We ran transition-state theory on r2SCAN+rVV10 on Hf(NO3)4 adsorbed on a full inhibitor layer of (dimethylamino)trimethylsilane (bound by SiMe3(NMe2) + H* → SiC3H9* + C2H7N; 2.5 per nm²), less one molecule per cell, on amorphous HfO2 surface bearing 6.7 OH groups per nm² (1.19 nm² supercell, gas pressure 10 Pa) (remark: not checked against measurements; one patch of a glass that a learned potential made; with estimated vibrations) and found that its common logarithm of the fraction of sites occupied by the intact molecule at equilibrium at 250 °C, disregarding reactions is 0.0.